DFT results

| compound | symmetry | case | method | remark | result |
|---|---|---|---|---|---|
| Mg2PCl | P3m1, no. 156 | - | GGA-PBE | doubtful | hole effective mass (harmonic mean over directions) 0.405 mₑ |
| SnZrO4 | Pc, no. 7 | - | GGA-PBE | - | hole effective mass (harmonic mean over directions) 2.556 mₑ |
| Ga2InN3 | P6_3/mcm, no. 193 | - | r2SCAN+rVV10 | doubtful | hole effective mass (harmonic mean over directions) 2.275 mₑ |
| SnTiPb2O6 | Pmm2, no. 25 | shear strain of +2.25% between the [100] and [001] directions | GGA-PBEsol | - | hole effective mass (harmonic mean over directions) 0.564 mₑ; total energy per atom referenced to zero strain -0.392 meV per atom; shear stress σ_s 0.536 GPa |
| MgCdSn2O6 | R3 | +1.5% biaxial strain in the (10-10) plane | GGA-PBEsol | - | hole effective mass (harmonic mean over directions) 2.152 mₑ; total energy per atom referenced to zero strain 3.488 meV per atom; mean in-plane stress σ_∥ (positive = tensile) 3.278 GPa |
| Be4I5Br3 | P1, no. 1 | -1.5% equibiaxial strain in (001) | GLLB-SC | doubtful | hole effective mass (harmonic mean over directions) 1.148 mₑ |
| alpha-sodium disulfide | P-62m, no. 189 | +1.6% equibiaxial strain in (0001) | GGA-PBEsol | - | hole effective mass (harmonic mean over directions) 1.059 mₑ |
| InScYN3 | P3m1, no. 156 | - | GGA-PBE | doubtful | hole effective mass (harmonic mean over directions) 0.419 mₑ |